First-principles data

[r²SCAN with HSE06's shift] amorphous Si88B12 oxide (remark: a learned potential made the glass): calculated Tauc gap = 8.32 eV, refractive index at 633 nm = 1.445
[DFT-r2SCAN] amorphous La₀.₅Ta₀.₁₉Hf₀.₁₇Bi₀.₁₄O₁.₇₇₅ (remark: a learned potential made the glass): static dielectric constant = 23.8
[r²SCAN+rVV10] amorphous Nb₀.₅Hf₀.₂₃La₀.₁₉Al₀.₀₈O₂.₁₁₅ (remark: a learned potential made the glass): density = 5.808 g/cm³, Young's modulus = 91.7 GPa, mean coordination of the cations = 6.11, mean bond length = 2.130 Å, formation energy = -3.26 eV/atom
[r²SCAN with HSE06's shift] amorphous Ge40As10Te50 (remark: a learned potential made the glass): refractive index at 1550 nm = 4.699
[r²SCAN with HSE06's shift] amorphous Sb₄₅Se₅₅ (remark: a learned potential made the glass; this method failed a lab check: Tauc gap, between like materials): calculated Tauc gap = 1.12 eV
[DFT-r2SCAN] amorphous HfAlSiOxNy (Hf:Al:Si = 66:19:15, O:N = 50:50) (remark: a learned potential made the glass): static dielectric constant = 18.2
[DFT-r2SCAN] amorphous Ag₁₈S₅₇Si₂₅ (remark: a learned potential made the glass): static dielectric constant = 9.13
[r²SCAN with HSE06's shift] amorphous La₀.₅Ti₀.₃₅Sc₀.₁₅O₁.₆₇₅ (remark: a learned potential made the glass): calculated Tauc gap = 4.65 eV, refractive index at 633 nm = 2.144
[r²SCAN+rVV10] amorphous C₀.₉₅Si₀.₀₅ (mass density 2.355 g cm⁻³) (remark: a learned potential made the glass): Young's modulus = 295 GPa, mean coordination = 3.23, mean bond length = 1.501 Å, formation energy = 0.581 eV/atom, pressure = -1.8 GPa
[r²SCAN+rVV10] amorphous Zn₀.₆₂Ge₀.₃In₀.₀₈O₁.₃₄ (remark: a learned potential made the glass): density = 5.233 g/cm³, Young's modulus = 81.0 GPa, mean coordination of the cations = 4.33, mean bond length = 1.938 Å, formation energy = -1.66 eV/atom
[DFT-r2SCAN] amorphous B₀.₅₈Si₀.₁₈Y₀.₁₈Zn₀.₀₆O₁.₅₆ (remark: a learned potential made the glass): static dielectric constant = 6.74
[r²SCAN+rVV10] amorphous Ge₂₄S₃₀Sb₃₆Si₁₀ (remark: a learned potential made the glass): density = 4.351 g/cm³, Young's modulus = 30.4 GPa, mean coordination = 3.08, mean bond length = 2.529 Å, formation energy = -0.133 eV/atom
[DFT-r2SCAN] amorphous Hf₀.₈₃Lu₀.₁₇O₁.₉₁₅ (remark: a learned potential made the glass): static dielectric constant = 17.5
[DFT-r2SCAN] amorphous Si₀.₄₂La₀.₃₆Al₀.₂₂O₁.₇₁ (remark: a learned potential made the glass): formation energy = -3.286 eV/atom
[r²SCAN with HSE06's shift] amorphous BCaOxNy (B:Ca = 70:30, O:N = 51:49) (remark: a learned potential made the glass): calculated Tauc gap = 4.59 eV, refractive index at 633 nm = 1.804
[DFT-r2SCAN] amorphous Al54Si30Y16 oxynitride with 20% N (remark: a learned potential made the glass): static dielectric constant = 9.43